{"compound": "Ga2TeS", "space_group": "P-3m1, #164", "system": "-1.6% uniaxial strain along [1-100]", "method": "rev-vdW-DF2", "volume [Å³ per atom]": 26.0}
{"compound": "RuRe3", "space_group": "P21/m, #11", "method": "DFT-PBEsol", "volume [Å³ per atom]": 14.3}
{"compound": "CaLa2Se3", "space_group": "P-3m1, #164", "method": "DFT (r2SCAN)", "volume [Å³ per atom]": 27.8}
{"compound": "FePd2PtNi4", "space_group": "Pmmm, #47", "method": "DFT (r2SCAN)", "volume [Å³ per atom]": 12.6}
{"compound": "Nb10Sn7", "space_group": "P-31m, #162", "method": "DFT-PBEsol", "volume [Å³ per atom]": 19.2}
{"compound": "Ga3Al3N5P", "space_group": "Pmm2, #25", "system": "-1% uniaxial strain along [010]", "method": "PET-OMat-S (machine-learned potential)", "volume [Å³ per atom]": 12.4}
{"compound": "Pd2Zn3", "space_group": "P-3m1", "method": "DFT-PBEsol", "volume [Å³ per atom]": 15.6}
{"compound": "Pb2ZnHgTe4", "space_group": "P2/m", "system": "at 1.5 GPa", "method": "DFT (r2SCAN)", "volume [Å³ per atom]": 29.3}
{"compound": "CoCuSn2", "space_group": "P-3m1, #164", "method": "DFT-PBEsol", "volume [Å³ per atom]": 17.3}
{"compound": "W2CoAg", "space_group": "Pmm2, #25", "system": "at 2 GPa", "method": "DFT (r2SCAN)", "volume [Å³ per atom]": 14.5}
{"compound": "LuAlB2O6", "space_group": "R-3, #148", "method": "WC", "volume [Å³ per atom]": 9.5}
{"compound": "LiTmS2", "space_group": "R-3m, #166", "method": "PET-OMat-S (machine-learned potential)", "volume [Å³ per atom]": 19.8}
{"compound": "Rh5Pt3", "space_group": "I-4m2, #119", "method": "DFT (r2SCAN)", "volume [Å³ per atom]": 14.3}
{"compound": "KPbTa2O6", "space_group": "Fm-3m", "method": "MACE-MPA-0 (machine-learned potential)", "volume [Å³ per atom]": 13.4}
{"compound": "Ru2CoNiAl4", "space_group": "Immm, #71", "method": "SevenNet-0 (machine-learned potential)", "volume [Å³ per atom]": 12.8}
{"compound": "H8N2ClF", "space_group": "F-43m", "method": "vdW-DF3-opt1", "volume [Å³ per atom]": 7.6}